{"compound": "HfTe2", "space_group": "P-3m1", "method": "optB88-vdW", "density of states within about 0.2 eV of the Fermi level [states/eV per atom]": 0.152, "mean Fermi velocity [10⁵ m/s]": 3.671}
{"compound": "ReSSe", "space_group": "P63mc", "system": "P = 4 GPa", "method": "LDA", "remark": "doubtful: the k-mesh, or the interpolation on it, may be too coarse", "density of states within about 0.2 eV of the Fermi level [states/eV per atom]": 0.663}